Calculated properties

## Pd3W/a-HfSiO4 interface
r2SCAN results
remark: a learned potential made the glass
metal work function after separation from the dielectric: 4.540 eV
unrelaxed work of adhesion: 0.602 J/m^2

## MgSiAs2 (101)/CdGeAs2 (101), lattice match 2
r2SCAN+rVV10 with HSE06 band edges results
remark: not checked against measurements
barrier height for holes going from the film to the substrate: -0.67 eV
barrier height for electrons going from the substrate to the film: 0.63 eV

## interface between Au (001) and baddeleyite-type ZrO2 (−111)
r2SCAN+rVV10 results
vertical distance across the interface: 1.95 Å

## interface between Rh (111) and rutile-type SiO2 (110)
r2SCAN+rVV10 results
remark: this method failed a lab check: a work of adhesion's change between two substrates
work of separation (WoS): 1.15 J/m^2
work of adhesion Wad (at most 2γ_metal): 1.15 J/m^2
contact angle: 125 deg

## Hf2Ni contact on 3C-SiC (001)
r2SCAN results
interfacial energy γ: 1.21 J/m^2

## AlInAs2 (112) [zincblende (110)]/AlGaAs2 (100) [zincblende (110)], lattice match 3
r2SCAN+rVV10 results
remark: not checked against measurements
barrier height for holes going from the film to the substrate: 0.13 eV
barrier height for electrons going from the substrate to the film: -0.11 eV

## P in place of Si at the interface of TiN(111) on 4H-SiC(0001), 0.76×10¹⁴ per cm²
r2SCAN results
remark: the reference site may not be converged; an idealized interface; this method failed its lab check on Si and Ge
impurity segregation energy at the interface with respect to the 4H-SiC bulk: -0.85 eV

## interface of AlGaP (56.25% Al) with InAlP (37.5% In), pseudomorphic on In0.375Al0.625P(001)
HSE06 + spin-orbit coupling results
barrier height for electrons going from the first layer to the second layer: 0.140 eV
barrier height for holes going from the first layer to the second layer: 0.171 eV
calculated band gap of the first layer: 1.879 eV
calculated band gap of the second layer: 2.189 eV

## YTe contact on Ga2AsSb (001)
r2SCAN results
interfacial energy γ: -0.27 J/m^2

## CaAu5 on GaN(10-10)
r2SCAN results
interfacial energy γ: 0.44 J/m^2

## crystalline MoTaN2/a-ZrO2 interface, interfacial oxygen 2 nm⁻²
r2SCAN results
remark: a learned potential made the glass; this method failed its lab check
effective work function (EWF): 4.012 eV

## HfSi (110)/Ag2ZnSnS4 (001) junction
r2SCAN+rVV10 results
remark: this method failed a lab check: work of separation
work of interfacial separation: 1.51 J/m^2

## ZnS0.3125Te0.6875/InAs0.125P0.875 on InP(110)
HSE06 + spin-orbit coupling results
barrier height for holes going from the first layer to the second layer: 0.094 eV
calculated band gap of the first layer: 1.724 eV
calculated band gap of the second layer: 1.244 eV

## TiB2 (10-11)/InPS4 (100) junction
r2SCAN+rVV10 results
remark: this method failed a lab check: work of separation
work of interfacial separation: 1.45 J/m^2

## ZrB2 contact on CdZnTe2 (110)
r2SCAN results
interfacial energy γ: 1.76 J/m^2

## a-Ti0.9Lu0.1O1.95/MoSe2 monolayer
dielectric-dependent PBE0 results
remark: a learned potential made the glass; this method failed its lab check
calculated insulator bandgap Eg: 4.730 eV

## interface of AlAs with In0.3125Ga0.6875As0.75P0.25, pseudomorphic on Al0.625Ga0.375As(001)
HSE06 + spin-orbit coupling results
barrier height for electrons going from the first layer to the second layer: -0.275 eV
barrier height for holes going from the first layer to the second layer: -0.554 eV
calculated band gap of the first layer: 1.985 eV
calculated band gap of the second layer: 1.156 eV

## Re3Zr/a-ZrO2 interface
r2SCAN results
remark: a learned potential made the glass
metal work function after separation from the dielectric: 3.570 eV
unrelaxed work of adhesion: 3.439 J/m^2

## F-43m HfPdSn(110) on Fm-3m CaF2(110)
r2SCAN+rVV10 results
work of interfacial separation: 0.99 J/m^2
closest atomic contact across the interface: 2.00 Å
interfacial dipole energy: 2.65 eV

## Cu2As contact on GaN (000-1)
r2SCAN results
interfacial energy γ: 1.23 J/m^2

## PtSTe on GaSe
r2SCAN+rVV10 results
binding energy per unit area: 12.96 meV/Å²
d_interlayer: 3.795 Å
interface dipole potential step: 0.011 eV

## phosphorene monolayer/Cu (110)
r2SCAN+rVV10 with HSE06 band edges results
remark: the sheet didn't stay whole; this method failed a lab check: a barrier's change between two contacts, against spectra
Schottky barrier Φn: 0.432 eV
Schottky barrier Φp: 1.086 eV

## TiIr3 on 6H-SiC(0001)
r2SCAN results
interfacial energy γ: 1.33 J/m^2

## Fm-3m Ar(100) on I4/mmm Ca2ZnN2(001)
r2SCAN+rVV10 results
work of interfacial separation: 0.17 J/m^2
closest atomic contact across the interface: 3.27 Å
interfacial dipole energy: -0.48 eV